Computed values

1. silanol-terminated SiO2 (α-cristobalite, (101) face) with 4.9 single ≡Si–OH sites per nm², surface O atom (bonded to H and Si, and to Al of the adsorbate; level with the adsorbate-free surface's top heavy atom) beside intact adsorbed Al(OiPr)3, coverage = 0.61/nm2: r2SCAN ΔSCF on r2SCAN+rVV10 geometries (remark: its lab check passed, but had no case like this) O 1s XPS binding energy referred to the vacuum level of the surface before adsorption and calibrated to a single measured peak 539.84 eV, ΔE_B(O 1s) relative to the substrate line 1.87 eV, initial-state part of BE(O 1s) − BE(substrate O 1s) 1.63 eV, final-state contribution to the O 1s core-level shift relative to the substrate peak 0.24 eV